[r²SCAN] VLiCs2I6 (#164), +1% axial strain in the [0001] direction: average DOS within approximately ±0.2 eV of the Fermi level = 0.544 states/eV per atom, spin polarization near EF = 99.95 %, maximum local spin moment = 2.053 μB, ΔE vs. the undeformed cell = 0.284 meV/atom, applied uniaxial stress (σ > 0 for tension) = 0.220 GPa
[PET-OMat-S (machine-learned potential)] Sn4AuNi (#123) (remark: without LO-TO splitting): top zone-centre optical mode = 145 cm^-1